DFT results

a-InGaZnO4 obtained at a quenching rate of 3 K ps⁻¹, O atom (bonded to 1 Ga and 2 Zn; 3.34 Å from the defect) at interstitial H (charge +1; as a hydroxyl; nearest metals Zn at 2.4 Å, Zn at 2.4 Å, In at 2.6 Å, Zn at 2.7 Å and In at 2.9 Å) by r2SCAN meta-GGA (remark: not checked against measurements; a learned potential made the glass; without the cell's charged background, about 0.2 eV higher per unit of positive charge; with the core hole its sign may differ) -> O 1s binding energy shift in the initial-state approximation, relative to the O mean in the pristine film -0.27 eV, initial-state chemical shift of the O 1s XPS binding energy from the same atom's defect-free value 0.03 eV
Rh(CH2CHCH2)3 on NH/Rh(111) at a precoverage of 5.7 NH/nm², simulation cell of 1.57 nm² in the surface plane by rev-vdW-DF2 (remark: this method missed its lab check on clean surfaces; it may split as it lands; it binds differently on the clean surface) -> coverage-induced change in adsorption energy from the clean surface (positive if weaker) 0.56 eV
gaseous Cu(allyl)⁻, doublet, rearranged, anion of: (allyl)copper by ωB97X-D3(BJ) -> shortest Cu–C distance 2.010 angstrom
Al(Me-amd) adsorbed on Al/Co-terminated CoAl(110), Me-amd: N,N'-dimethylacetamidinate by rev-vdW-DF2 -> shortest Al–Co bond length between adsorbate and surface 2.40 angstrom, shortest Al(adsorbate)–Al(surface) bond length 2.80 angstrom, d(Al–N) in the adsorbate 1.94 angstrom, maximum C-N bond length within the adsorbate 1.45 angstrom, d(Al–C) in the adsorbate 2.36 angstrom, length of the C–C bond in the adsorbed state 1.50 angstrom
gas-phase reaction Pb(OEt)4 → Pb(OH)(OEt)3 + C2H4 by ωB97M-V//PBE0-D3(BJ) (remark: not checked against measurements) -> ΔH_rxn at 298 K 59.0 kJ/mol, reaction Gibbs energy, ΔrG, at T = 298 K and p = 1 bar 9 kJ/mol, reaction Gibbs energy, ΔrG, at T = 500 K and p = 1 bar -28 kJ/mol, reaction Gibbs energy, ΔrG, at T = 700 K and p = 1 bar -65 kJ/mol
monoclinic ZrO2 (P21/c), axes a < b < c by HSE06 (partly with r2SCAN force constants) + Boltzmann transport (3- and 4-phonon and isotope scattering) (remark: not checked against measurements; the host's anharmonic force constants fit less well than usual) -> a-axis phonon thermal conductivity at 300 K 10.8 W/(m·K), b-axis lattice thermal conductivity κ_lat at 300 K 13.0 W/(m·K), lattice thermal conductivity κL along c* at 300 K 9.53 W/(m·K) [experiment: thermal conductivity = 7.1 W/(m K) (monoclinic, ceramic, 298 K, undoped)]
the gas-phase dissociative ionization e⁻ + tBuF → CH3CF(CH2)CH3 + H⁺ + 2 e⁻, parent molecule: tert-butyl fluoride by B2GP-PLYP-D3(BJ)//ωB97X-D3(BJ) (remark: this method's mean absolute error is over its lab check's limit) -> thermochemical reaction threshold ΔE(0 K) 17.88 eV
surface-hydroxylated (0001) α-Al2O3 (areal density of bridging OH = 15.3 nm⁻²), I atom (bonded to Si; accepting 2 H bonds from O; one of 2 alike) of intact adsorbed SiH2I2, 0.73 nm⁻² coverage by r2SCAN ΔSCF on r2SCAN+rVV10 geometries (remark: not checked against measurements) -> I 3d5/2 core-level shift with respect to Si-bound I in gaseous SiH2I2 -3.35 eV, initial-state contribution to the I 3d5/2 core-level shift relative to I bonded to Si in gas-phase SiH2I2 -2.24 eV, I 3d5/2 BE shift due to final-state effects, referenced to I bound to Si in SiH2I2 vapor -1.11 eV
an isolated pair of neutral Na and Ba atoms, lowest electronic state found, positive if the Ba end is positive by scalar-relativistic r2SCAN -> electric dipole moment at an internuclear distance of 1.8 Å 2.44 D, electric dipole moment at an internuclear distance of 2 Å 2.16 D, electric dipole moment at an internuclear distance of 2.2 Å 1.85 D, electric dipole moment at an internuclear distance of 2.4 Å 1.56 D, electric dipole moment at an internuclear distance of 2.6 Å 1.34 D, electric dipole moment at an internuclear distance of 2.8 Å 1.20 D
surface step CH3C* + O* → CH2C* + OH* on the (10-15) face of ruthenium by rev-vdW-DF2 (remark: not checked against measurements) -> energy of reaction with all species adsorbed separately -0.06 eV
beta-gallia (#12), Mn_Ga defect, Ga site with O coordination number 6 and average bond distance 2.00 Å, supercell moment 4 μB for charge 0, 5 μB for charge -1 by DD-r2SCAN -> mass-weighted lattice relaxation ΔQ between the 0 and -1 charge states 2.24 amu^½ Å, maximum ionic displacement between the 0 and -1 charge states 0.21 angstrom
regular Zn-O bond near the a-HfO2/a-InGaZnO4 interface, 0.4 Å into the amorphous HfO2 from interface 1, total charge 0, reaction: Zn-O + H2 → Zn-H + H-O by r2SCAN+rVV10 + transition-state theory with a kT/h prefactor (remark: one path at one site in one model; the products have a lower arrangement; not checked against measurements) -> log10 k_−1 (k_−1 in s⁻¹, reverse step, ZPE-corrected) at 125 °C 10.1, log10 k_−1 (k_−1 in s⁻¹, reverse step, ZPE-corrected) at 400 °C 11.5
PH2(tBu) adsorbed on α-cristobalite SiO2(101) with 4.9 single silanols per nm², coverage 0.61 per nm², intact by rev-vdW-DF2//r2SCAN+rVV10 (remark: the same calculation in r2SCAN+rVV10 missed its lab check) -> E_slab+ads − E_slab − E_ads,free -0.56 eV
clean Mo(110), reaction PhSH → S* + C6H5* + H* (in which further bonds part too; PhSH = benzenethiol), 1.12 nm² surface unit cell, gas-phase pressure of 10 Pa by transition-state theory on optB88-vdW//r2SCAN+rVV10 (remark: r2SCAN+rVV10 missed its lab check on sticking probabilities; with estimated vibrations) -> base-10 logarithm of the unimolecular rate constant from the adsorbed state in s⁻¹ at 250 °C 8.6
cubic gallium monophosphide, Au_Ga defect, N↑ − N↓ equivalent to 2 μB at q = 0 and 1 μB at q = -1 by DD-r2SCAN (remark: the spin is unsure) -> mass-weighted lattice relaxation ΔQ between the 0 and -1 charge states 2.25 amu^½ Å, maximum ionic displacement between the 0 and -1 charge states 0.10 angstrom
one added water molecule (whole or as two hydroxyls) in amorphous In-Ga-Zn oxide (In:Ga:Zn = 5:1:6), at a site beside a void where it rests at charge 0 as two hydroxyls, with O bonded to In at 2.16 Å, In at 2.23 Å, Zn at 2.42 Å, and O bonded to In at 2.17 Å, Zn at 2.19 Å, In at 2.25 Å by HISS (remark: a learned potential made the glass; not checked against measurements, and a related check on crystals missed; one site in one model; includes a lasting rearrangement of the glass) -> ΔE(molecule → 2 OH) -0.90 eV